Calculated properties

Q: What does r²SCAN+rVV10 give for anatase TiO2 with 2 Gd for Ti and 1 O vacancy in 8 formula units (lowest arrangement found, stress-free, space group P1) (remark: not checked against measurements; the anatase cell is probably only metastable; the anatase cell is partly reconstructed)?
A: The effective number of nearest neighbors around Gd is 7.3, the maximum atomic displacement of Gd relative to its ideal position is 1.15 Å and the maximum atomic displacement of O relative to its ideal position is 1.51 Å.

Q: What does r²SCAN+rVV10 give for Gd,Ti-codoped t-HfO₂ (P42/nmc) with 12.5% Gd and 6.25% Ti on the cation sublattice and 3.12% of O sites vacant for charge compensation (stress-free, Hf₂₆Gd₄Ti₂O₆₂ SQS supercell, one configuration) (remark: the tetragonal cell is distorted, and is tetragonal only on average; nearer to cubic than to tetragonal)?
A: The effective coordination number around Gd is 7.7, the mean Gd bond length is 2.366 Å, the effective coordination number around Hf is 6.7, the mean Hf bond length is 2.134 Å, the effective coordination number around Ti is 5.0 and the mean Ti bond length is 1.944 Å.

Q: What does r²SCAN+rVV10 give for tetragonal P42/nmc HfO₂ with Gd substituting 6.25% of the cation sites and charge-compensating vacancies on 1.56% of the O sites (Hf₃₀Gd₂O₆₃ SQS supercell, one configuration, matched to the polar phase's (111) plane at -1% biaxial strain, own lowest-energy orientation) (remark: the tetragonal cell is distorted, and is tetragonal only on average)?
A: The effective coordination number around Gd is 7.7, the mean Gd bond length is 2.343 Å, the effective coordination number around Hf is 6.6, the mean Hf bond length is 2.130 Å, the effective coordination number around O is 3.4 and the mean O bond length is 2.141 Å.

Task: estimate the r²SCAN+rVV10 result for tetragonal (P42/nmc) ZrO2 with Gd on 6.25% of the cation sites, Sc on 6.25% of the cation sites and compensating vacancies on 3.12% of the O sites (stress-free, one quasi-random Zr28Gd2Sc2O62 cell).
Answer: effective coordination number around Gd 7.9, mean Gd bond length 2.349 Å, effective coordination number around Zr 6.8, mean Zr bond length 2.157 Å, effective coordination number around Sc 6.2 and mean Sc bond length 2.159 Å

Task: estimate the r²SCAN+rVV10 result for monoclinic (P21/c) HfO2 with Gd on 6.25% of the cation sites, Sc on 6.25% of the cation sites and compensating vacancies on 3.12% of the O sites (stress-free, one quasi-random Hf28Gd2Sc2O62 cell).
Answer: effective coordination number around Gd 6.7, mean Gd bond length 2.299 Å, effective coordination number around Hf 6.6, mean Hf bond length 2.121 Å, effective coordination number around Sc 5.8 and mean Sc bond length 2.107 Å

Q: What does r²SCAN+rVV10 give for tetragonal (P42/nmc) HfO2 with Gd on 12.5% of the cation sites, Ge on 6.25% of the cation sites and compensating vacancies on 3.12% of the O sites (stress-free, one quasi-random Hf26Gd4Ge2O62 cell) (remark: the tetragonal cell is distorted, and is tetragonal only on average)?
A: The effective coordination number around Gd is 7.6, the mean Gd bond length is 2.355 Å, the effective coordination number around Hf is 6.6, the mean Hf bond length is 2.134 Å, the effective coordination number around Ge is 4.0 and the mean Ge bond length is 1.786 Å.

Q: What does r²SCAN+rVV10 give for P21/c Hf₀.₅Zr₀.₅O₂ with 6.25% of the cations replaced by Gd, charge-balanced by O vacancies at 1.56% site concentration (Hf₁₅Zr₁₅Gd₂O₆₃ SQS supercell, one configuration, matched to the polar phase's (001) plane at -3% biaxial strain, own lowest-energy orientation)?
A: The effective coordination number around Gd is 6.7, the mean Gd bond length is 2.263 Å, the effective coordination number around Hf is 6.5, the mean Hf bond length is 2.096 Å, the effective coordination number around Zr is 6.5 and the mean Zr bond length is 2.110 Å.

Q: What does r²SCAN+rVV10 give for polar o-ZrO₂ with 6.25% of the cations replaced by Gd and 1.56% of the O sites left vacant as compensation (Zr₃₀Gd₂O₆₃ SQS supercell, one configuration, matched to the polar phase's (001) plane at +3% biaxial strain, own lowest-energy orientation)?
A: The effective coordination number around Gd is 6.9, the mean Gd bond length is 2.347 Å, the effective coordination number around Zr is 6.4, the mean Zr bond length is 2.152 Å, the effective coordination number around O is 3.3 and the mean O bond length is 2.158 Å.

Task: estimate the r²SCAN+rVV10 result for antipolar Pbca ZrO₂ co-doped with 12.5% Gd and 6.25% Ti on the cation sublattice and charge-compensated by 3.12% vacancies on the O sublattice (stress-free, Zr₂₆Gd₄Ti₂O₆₂ SQS supercell, one configuration).
Answer: effective coordination number around Gd 6.6, mean Gd bond length 2.302 Å, effective coordination number around Zr 6.6, mean Zr bond length 2.143 Å, effective coordination number around Ti 5.3 and mean Ti bond length 1.940 Å

Task: estimate the r²SCAN+rVV10 result for polar o-Hf₀.₅Zr₀.₅O₂ with 18.8% of the cations replaced by Gd and 4.69% of the O sites left vacant as compensation (stress-free, Hf₁₃Zr₁₃Gd₆O₆₁ SQS supercell, one configuration) (remark: the polar phase is strongly distorted; a more distorted form of the stress-free polar phase is lower).
Answer: effective coordination number around Gd 6.7, mean Gd bond length 2.315 Å, effective coordination number around Hf 6.5, mean Hf bond length 2.124 Å, effective coordination number around Zr 6.3 and mean Zr bond length 2.136 Å

Q: What does r²SCAN+rVV10 give for polar orthorhombic (Pca21) HfO₂ with Gd on 3.12% of the cation sites and F on 1.56% of the anion sites (stress-free, Hf₃₁GdO₆₃F SQS supercell, one configuration)?
A: The effective coordination number around Gd is 6.9, the mean Gd bond length is 2.273 Å, the effective coordination number around Hf is 6.8, the mean Hf bond length is 2.132 Å, the effective coordination number around O is 3.4 and the mean O bond length is 2.133 Å.

Task: estimate the r²SCAN+rVV10 result for P21/c HfO₂ with 12.5% of the cations replaced by Gd, charge-balanced by O vacancies at 3.12% site concentration (Hf₂₈Gd₄O₆₂ SQS supercell, one configuration, matched to the polar phase's (001) plane at -2% biaxial strain, own lowest-energy orientation).
Answer: effective coordination number around Gd 6.6, mean Gd bond length 2.290 Å, effective coordination number around Hf 6.4, mean Hf bond length 2.102 Å, effective coordination number around O 3.3 and mean O bond length 2.115 Å

Q: What does r²SCAN+rVV10 give for monoclinic (P21/c) ZrO2 with Gd on 6.25% of the cation sites, Si on 3.12% of the cation sites and compensating vacancies on 1.56% of the O sites (stress-free, one quasi-random Zr29Gd2SiO63 cell)?
A: The effective coordination number around Gd is 6.5, the mean Gd bond length is 2.281 Å, the effective coordination number around Zr is 6.5, the mean Zr bond length is 2.134 Å, the effective coordination number around Si is 4.0 and the mean Si bond length is 1.675 Å.

Task: estimate the r²SCAN+rVV10 result for antipolar orthorhombic (Pbca) Hf0.5Zr0.5O2 with Gd on 12.5% of the cation sites, Ce on 6.25% of the cation sites and compensating vacancies on 3.12% of the O sites (stress-free, one quasi-random Hf13Zr13Gd4Ce2O62 cell) (remark: the antipolar phase is strongly distorted).
Answer: effective coordination number around Gd 6.9, mean Gd bond length 2.329 Å, effective coordination number around Hf 6.6, mean Hf bond length 2.133 Å, effective coordination number around Zr 6.6 and mean Zr bond length 2.145 Å

Q: What does r²SCAN+rVV10 give for Gd/Ta co-doped tetragonal HfO₂ (P42/nmc) with 12.5% Gd and 12.5% Ta on the cation sites (stress-free, Hf₂₄Gd₄Ta₄O₆₄ SQS supercell, one configuration)?
A: The effective coordination number around Gd is 7.8, the mean Gd bond length is 2.344 Å, the effective coordination number around Hf is 6.7, the mean Hf bond length is 2.142 Å, the effective coordination number around Ta is 4.9 and the mean Ta bond length is 1.955 Å.

Task: estimate the r²SCAN+rVV10 result for polar orthorhombic (Pca21) ZrO2 with Gd on 3.12% of the cation sites, Ga on 3.12% of the cation sites and compensating vacancies on 1.56% of the O sites (stress-free, one quasi-random Zr30GdGaO63 cell).
Answer: effective coordination number around Gd 6.8, mean Gd bond length 2.294 Å, effective coordination number around Zr 6.6, mean Zr bond length 2.143 Å, effective coordination number around Ga 4.3 and mean Ga bond length 1.935 Å